{"formula": "Nb12RhSn3", "sg": "Pmmm", "xc": "DFT (r2SCAN)", "root-mean-square Fermi velocity [10⁵ m/s]": 2.04, "plasma frequency along a [eV]": 2.34, "plasma frequency along b [eV]": 2.39, "plasma frequency along c [eV]": 1.87}
{"formula": "SSbSc2", "sg": "R-3m", "xc": "DFT (r2SCAN)", "root-mean-square Fermi velocity [10⁵ m/s]": 5.08, "plasma frequency along a [eV]": 4.23, "plasma frequency along b [eV]": 4.23, "plasma frequency along c [eV]": 3.04}